First-principles data

Within rev-vdW-DF2, Sc(CH3NC(CH3)NCH2)(Me-amd)2 adsorbed on Al/Sc-terminated Al3Sc(111) (Me-amd: N,N'-dimethylacetamidinate) is found to have a shortest bond from adsorbate N to surface Sc of 2.29 Å, a longest Sc-N bond length within the adsorbate of 2.49 Å, a longest C-N bond length within the adsorbate of 1.47 Å, a longest C-C bond length within the adsorbate of 1.51 Å and a longest Sc-C bond length within the adsorbate of 2.67 Å. A C atom (in C2H6ClSi; bonded to 3 H and Si; one of 2 alike) of reacted SiMe2Cl2 (split into C2H6ClSi (on O and Ru) and Cl (on Ru)) on Ru(0001), with a quarter layer of O in hcp hollows (2×2) (coverage 0.99 per nm²) was studied in RPBE ΔSCF on r2SCAN+rVV10 geometries (remark: its lab check passed, but had no case like this; other products may be lower; the hole is probably overscreened in this small cell), where its core-level C 1s binding energy (from the Fermi level, calibrated to one measured line) equals 284.54 eV. Within r2SCAN+rVV10, the coincidence interface of Rh(111) with N-terminated TiN(111) (lattices matched 16:13 by surface cells, in-plane rotation 13.9°, TiN lattice strained to fit by -0.4% and -0.4%) (remark: not checked against measurements; an idealized interface) is found to have a work of cleaving inside the Rh, leaving its interfacial layer attached of 5.19 J/m². Within r2SCAN+rVV10, Cl2 adsorbed on hydroxylated α-Al2O3(0001), with 15.3 bridging OH per nm² (coverage 0.73 per nm², intact) is found to have a net Bader charge on the adsorbate of -0.17 e and a vacuum level shift on adsorption of 0.67 eV.